Crystal	Space group	Theory	Remark	ΔH_f [eV/atom]
SnGe2	P6222	LDA	-	0.23
As4Te3	R-3m	r2SCAN+D3(BJ)	-	0.05
RbCN5O2	Cc	PBEsol	-	-0.26
Fe4LuBaO7	I-4	PBEsol	-	-1.85
ScInNa2Se4	I-4	r2SCAN	-	-1.31
Ni2MgO3	Cmmm	r2SCAN	doubtful: it includes the strain energy of another functional's geometry	-1.39
Li2GeO3	Imm2	MACE-MPA-0 (machine-learned potential)	-	-2.07
IrCo3TaNb	R3m	RPA@PBEsol	doubtful: it includes the strain energy of another functional's geometry	-0.23